## Cu2PdCl4 (space group P21/c)
the Wannier-Mott model (on r2SCAN's masses and permittivity) results
remark: by the Wannier-Mott model
computed E_b of the optical-gap exciton: 0.07 eV

## hexagonal KZnP (space group P63/mmc)
the Wannier-Mott model (on r2SCAN's masses and permittivity) results
computed E_b of the optical-gap exciton: 0.04 eV

## tetragonal YTh2SiN5 (space group P-4c2)
the Wannier-Mott model (on r2SCAN's masses and permittivity) results
remark: by the Wannier-Mott model
computed E_b of the optical-gap exciton: 0.11 eV

## LiCuAl2Se4 (space group I-4)
the Wannier-Mott model (on r2SCAN's masses and permittivity) results
remark: by the Wannier-Mott model
computed E_b of the optical-gap exciton: 0.07 eV

## orthorhombic BaGeN2 (space group Cmce)
the Wannier-Mott model (on r2SCAN's masses and permittivity) results
remark: by the Wannier-Mott model
computed E_b of the optical-gap exciton: 0.13 eV